Computed values

magnesium- and silicon-codoped wurtzite GaN, with 8.33% and 8.33% of cation sites occupied, respectively, (0001) epitaxial film, +2% biaxial strain, alloy modeled by one Ga$_{40}$Mg$_4$Si$_4$N$_{48}$ SQS, polarization reversal of 48 formula units along the lowest path found without constraints by DFT-PBEsol (remark: not checked against measurements) → ΔE$_{sw}$ (switching barrier) 91.7 meV per formula unit
gaseous MnCp(CO)(SMe2), name: carbonyl(cyclopentadienyl)(dimethyl sulfide)manganese by r2SCAN-D4//ωB97X-D3(BJ) (remark: the singlet is spin-contaminated, so the true gap is probably about twice this) → singlet–triplet electronic energy gap (E$_S$ − E$_T$) 0.20 eV